Calculated properties

Within r2SCAN, As6BeZn8 (space group Pmma) is found to have a mass density of 5.49 g cm⁻³, an E_compound − E_competing phases of 20 meV per atom and an E_coh of 2.38 eV atom⁻¹. The (11-24) surface plane of ordered Zr0.5Ti0.5B2 (space group P6/mmm) was studied in r2SCAN, where its surface energy γ equals 3.2 J/m2. NaBaTa2O5N (space group P4mm) was studied in r2SCAN, where its mean atomic volume equals 13 Å^3/atom. CaO3Pd (space group Cmcm) (temperature: 300) was studied in r2SCAN, where its r2SCAN Boltzmann-transport lattice thermal conductivity κl along the best-conducting direction at 300 K equals 38.97 W/mK, its isotopically pure average lattice thermal conductivity at 300 K (r2SCAN, BTE) equals 24.99 W/mK, its 4-phonon to total scattering rate ratio for heat-carrying modes (phonon BTE, r2SCAN, 300 K) equals 4.6 %, its Λ50 at 300 K (phonon BTE, r2SCAN) equals 38.2 nm, its lattice thermal conductivity κa at 300 K from r2SCAN BTE calculations equals 38.97 W/mK and its phonon thermal conductivity along b at 300 K from r²SCAN Boltzmann transport calculations equals 12.76 W/mK. Within r2SCAN+rVV10, MnReTa2 (space group Fm-3m) is found to have a mean atomic volume of 15 Å^3/atom. Ba4FeO12Sb2Sr (space group I4/mmm) was studied in r2SCAN+U, where its formation energy equals -2.5 eV atom⁻¹. O6SeTi2Tl6 (space group C2/m) was studied in G0W0 with spin-orbit coupling, where its theoretical E_gap equals 2.0 eV. GdKNaS4Sc (space group P21/c) was studied in r2SCAN, where its mean atomic volume equals 23 Å^3/atom.